Calculated properties

Formula & Case & Functional & Remark & Result \\
\hline
germanium diffusing through bulk ruthenium & - & RPBE & the same calculation in r2SCAN missed its lab check & energy of substitutional Ge relative to the lowest-energy Ge configuration there 0.00 eV; energy of the Ge_Ru–V_Ru pair relative to the most stable Ge state there 2.25 eV \\
Ge interface diffusion at the Rh(111) ∥ α-Al2O3(0001) CSL interface (Al-terminated) & 3:1 supercell match, relative rotation 30°, with the strain (-2.2% and -2.2%) applied to Al2O3 & RPBE & the same calculation in r2SCAN missed its lab check; an idealized interface; the cell's two interfaces act on each other across the thin layer & energy of substitutional Ge relative to the lowest-energy Ge configuration there 0.00 eV; energy of the Ge_Rh–V_Rh pair relative to the most stable Ge state there 0.63 eV \\